Calculated properties

DFT-r2SCAN predicts that defect complex of an oxygen vacancy and an added nitrogen atom near the a-SiO2/a-InGaZnO4 heterointerface (model 2) (distance from interface 2 into the amorphous InGaZnO4: 1.3 Å) (remark: one site in one model; a metastable level in HSE06; the glass itself may hold the carrier; the defect moves or rebonds away from this site; includes a wider rearrangement of the stack; the same calculation in HSE06 missed its lab check) has an ε(+4/+3) − E_VBM, a-InGaZnO4 of 0.73 eV, an ε(+3/+2) − E_VBM, a-InGaZnO4 of 0.71 eV and an ε(+2/+1) − E_VBM, a-InGaZnO4 of 1.31 eV.
ωB97X-D3(BJ) predicts that the transition state for the gas-phase ligand-exchange reaction TiI4 + GeH4 → TiHI3 + GeH3I (on the singlet potential energy surface) has a distance between the Ge and I atoms of the bond being made of 2.78 Å and a forming-bond Ge-I Mayer BO of 0.56.
r²SCAN ΔSCF on r²SCAN+rVV10 geometries gives a Ru atom (in a molecule with no bond to the surface; bonded to 10 C) of intact adsorbed Ru(EtCp)2 on clean (100)-oriented MgO surface (at a coverage of 0.71/nm²) (remark: not checked against measurements; less sure for a transition metal in a compound) a core-level Ru 3d5/2 binding-energy shift (relative to Ru bonded to 10 C in gaseous Ru(EtCp)2) of -0.62 eV, an initial-state part of the Ru 3d5/2 shift (relative to Ru bonded to 10 C in gaseous Ru(EtCp)2) of 0.06 eV and a final-state (screening) part of the Ru 3d5/2 shift (relative to Ru bonded to 10 C in gaseous Ru(EtCp)2) of -0.68 eV.
PBEsol on HSE06 geometries predicts that the O_N–H_i center in h-boron nitride (P63/mmc) (at the experimental lattice constants, +1 charge state, spin-1/2, near-Cs symmetry) has a sum of B atomic spin populations of 0.14 electrons, a sum of H atomic spin populations of 0.31 electrons, a sum of N atomic spin populations of 0.51 electrons and a sum of O atomic spin populations of 0.04 electrons.
r²SCAN molecular dynamics gives a recoiling Ga atom in InGaAs2 (CuAu-ordered zinc blende structure, bonded to 4 As, 144-atom cell at 0 K, kicked about 3° off [111], 5° from pointing at a bonded neighbour, on a line that passes 0.2 Å from the As atom 2.5 Å ahead, one trajectory after a recoil of 13.1 eV) a distance between the recoiling atom and its original site 6.78 fs into the recoil of 0.40 Å, a distance between the recoiling atom and its original site 8.73 fs into the recoil of 0.51 Å, a distance between the recoiling atom and its original site 12.93 fs into the recoil of 0.73 Å, a distance between the recoiling atom and its original site 18.32 fs into the recoil of 0.93 Å, a distance between the recoiling atom and its original site 27.07 fs into the recoil of 1.02 Å and a distance between the recoiling atom and its original site 38.35 fs into the recoil of 0.96 Å.
r²SCAN+rVV10 on r²SCAN geometries predicts that an extra titanium atom in fluorosilicate glass (SiOF) with F content of 7% (charge state +1, EF at midgap, averaged over the lowest-energy site of each cell) (remark: not checked against measurements; the glass is a bond-switching model) has a solution energy referenced to bulk Ti of 1.09 eV and a dissolution energy with respect to a free Ti atom of -3.78 eV.
PBEsol ΔSCF on r²SCAN+rVV10 geometries gives an O atom (bonded to H, and to Si of the surface) of intact adsorbed OH on amorphous SiO2 with a surface Si-CH3 density of 4.1 nm⁻² (at a coverage of 0.69/nm²) (remark: not checked against measurements; one small patch, and a learned potential made the glass; at best metastable, as a reacted form is lower; a bond of the surface opens) an EB(O 1s) − EB(O 1s of O bonded to 2 H in gas-phase H2O) of -2.55 eV.
RPBE on rescaled r²SCAN geometries gives an extra Cl atom in amorphous Ir45Ta55 (in one cell, at the most stable site, with nearby atoms Ta 2.41, Ta 2.42, Ta 2.49, Ta 2.52, Ta 2.52, Ta 2.69 Å away, without zero-point energy) (remark: not checked against measurements; the glass itself settled at a site, which makes this unsure; a most stable site has a host atom moved to another place, and a lower one may have been missed; a learned potential made the glass) an energy of solution per solute atom at the most favorable site with respect to gas-phase Cl2 of 0.95 eV.